At the r2SCAN+rVV10 level, the tin diselenide (0001)/Ba₂ZnSb₂(110) interface shows a work of separation of 0.76 J/m², a shortest distance across of 2.62 Å and an interface dipole of 2.95 eV. According to r2SCAN+rVV10, Pm-3m KZnF3(100) on Cmc21 Rb2Se3(010) has a work of separation of 0.73 J/m², a shortest distance across of 2.56 Å and an interface dipole of 1.88 eV. According to r2SCAN+rVV10, Pmmn Cu3Al(001) on R-3m As(0001) has a work of separation of 1.02 J/m², a shortest distance across of 2.33 Å and a contact potential of 0.38 eV. At the r2SCAN+rVV10 level, the tin telluride (100)/tetragonal germanium dioxide (100) interface shows a work of separation of 0.49 J/m², a shortest distance across of 2.69 Å and an interface dipole of -1.27 eV. According to r2SCAN+rVV10, the trivanadium silicide (100)/lead(100) interface has a work of separation of 2.16 J/m², a shortest distance across of 2.83 Å and a contact potential of 0.41 eV. At the r2SCAN+rVV10 level, the nickel diantimonide (010)/Ba₅Ta₄O₁₅(0001) interface (remark: this method failed a lab check: work of separation) shows a work of separation of 0.42 J/m². According to r2SCAN+rVV10, the TiW(100) [bcc (100)]/lanthanum fluorosulfide (001) interface (remark: this method failed a lab check: work of separation) has a work of separation of 1.64 J/m². At the r2SCAN+rVV10 level, the PrPt₂(100)/Ba₂OTe(001) interface (remark: this method failed a lab check: work of separation) shows a work of separation of 0.87 J/m².